## Al2B6N5P3 [P3m1]
r2SCAN results
formation energy: -0.6 eV/atom

## SbS [P-3m1]
r2SCAN+D3(BJ) results
volume: 26 Å³/atom